Simulation summary

Calculations on ZnBe4S5 (space group I-4) (temperature: 900, bands: hse06, carriers: holes, doping: 19) with r2SCAN's bands fitted to HSE06's (with spin-orbit coupling) yield a HSE06+SOC band gap of the bands used of 4.15 eV.
Calculations on KPt2 (space group No. 51) (wavelength: 633, thickness: 10) with PBEsol, from the optical spectrum yield a plasma frequency of the Drude term of 6.33 eV.
With r2SCAN+rVV10, we obtain for As2O (space group No. 31) a static dielectric constant of 16.
With r2SCAN+rVV10, we obtain for CsGa2H7 (space group R-3) a main component V_zz of the gallium EFG tensor of 16.46 10²¹ V/m², a gallium quadrupole asymmetry parameter of 0.00, a ⁶⁹Ga NQR frequency of 34.04 MHz and a ⁶⁹Ga quadrupole coupling constant of 68.07 MHz.
Calculations on Y4SiS3 (space group No. 139) with r2SCAN yield a net spin moment of 0.0 μB/atom.
With r2SCAN, from the optical spectrum, we obtain for Sc2Ir6P (space group No. 225) a plasma frequency of the Drude term of 3.77 eV.
Calculations on Li2PdH4 (space group No. 64) with G0W0 from r2SCAN (with r2SCAN's spin-orbit coupling added) yield a calculated direct QP gap (G₀W₀+SOC) of 2.39 eV and a calculated offset of the smallest direct gap above the band gap in G0W0 with SOC of 0.29 eV.
Calculations on Cs2InNbS4 (space group I-42m) with the Bethe-Salpeter equation (on r2SCAN's bands) yield a lowest singlet exciton binding energy from the Bethe–Salpeter equation of 0.783 eV and a ΔE_ST of 78.7 meV.
With r2SCAN, we obtain for SrMg7P (space group I4mm) a formation enthalpy of -0.2 eV per atom.
With the Bethe-Salpeter equation (on r2SCAN's bands), we obtain for CsTa(PO4)2 (space group P21/m) (gap: G0W0) a lowest singlet exciton binding energy from the Bethe–Salpeter equation of 1.332 eV, a first bright exciton energy above S_1 of 47 meV, an offset above S_1 of the lowest singlet exciton that is not optically dark of 47 meV, a total oscillator strength per unit volume of the lowest-energy bright exciton of 0.23 per nm³, an oscillator strength of the first bright exciton along its strongest polarization direction of 0.7 per nm³ and a ΔE_ST of 285.9 meV.
With r2SCAN, we obtain for CaTh2Co2 (space group No. 166) a volume per atom of 28 Å³/atom.
With PBEsol, we obtain for Nb7B6C3 (space group No. 65) a full-QHA α_V/3 at 300 K (PBEsol) of 5.4 ×10⁻⁶ K⁻¹, a PBEsol percentage of the other modes' thermal expansion cancelled at 300 K by phonons that stiffen on expansion of 0.0 % and a thermal pressure coefficient (∂P/∂T)_V over 300–1000 K (PBEsol) of 5.86 MPa/K.
Calculations on cesium lead bromide (space group No. 194) with r2SCAN yield an optical dielectric constant of 3.57.
Calculations on MgVN2 (space group R-3m) with r2SCAN yield a net spin moment of 0.0 μB/atom.
Calculations on MgAgAl (space group No. 62) with r2SCAN, for the best-conducting or the mean polarisation yield a lowest plasmon energy (best-conducting or mean polarization) of 10.77 eV.
With r2SCAN, we obtain for RbCdBO3 (space group P213) a conduction-band effective mass of 0.41 m_e.
Calculations on K2LiAlH3F3 (space group No. 166) with HSE06 yield a calculated band-gap energy of 4.6 eV.
Calculations on Mg2ZnAs2 (space group I-42d) with r2SCAN+rVV10 yield a ρ of 3.92 g/cc, an energy relative to competing phases of 41 meV/atom and an E_coh of 2.85 eV per atom.
With DD-RSH-CAM with spin-orbit coupling, we obtain for ordered Cd0.5Zn0.5GeO3 (space group No. 146) a calculated minimum direct energy gap less the fundamental gap with the dielectric-dependent range-separated hybrid DD-RSH-CAM of 0.09 eV.
Calculations on KNa2Zn2Sb4 (space group No. 129) with r2SCAN, from the optical spectrum yield a plasma frequency of the Drude term of 5.06 eV.
When Mg(OH)Cl (phase not stated) is measured, the formation enthalpy is -191.3 kcal/mol (298 K). With r2SCAN, we obtain for magnesium hydroxychloride (space group No. 160) a formation enthalpy of -2.0 eV per atom.
Calculations on Sr2(CO3)(SeO3) (space group No. 6) with r2SCAN, from the elastic constants yield a longitudinal sound velocity v_l (polycrystalline average) of 4.85 km s⁻¹, a shear-wave speed in the polycrystal of 2.67 km s⁻¹ and a Debye temperature (T_D) derived from the elastic tensor of 358 K.
With r2SCAN, we obtain for rubidium hexabromostannate (space group No. 164) an optical dielectric constant calculated with r2SCAN of 3.36.
With r2SCAN+rVV10, for the best-conducting or the mean polarisation, we obtain for SrIn2 (space group No. 194) (remark: above a zero of ε1 at 0.32 eV that is too damped to count) a lowest plasmon energy (best-conducting or mean polarization) of 11.04 eV.